At the r2SCAN+rVV10 level, InLiSi (space group P6₃mc) shows a ΔE_f of -0.15 eV/atom.

According to r²SCAN, Ti3N3F (space group P4/mmm) has a ΔE_f of -2.21 eV/atom.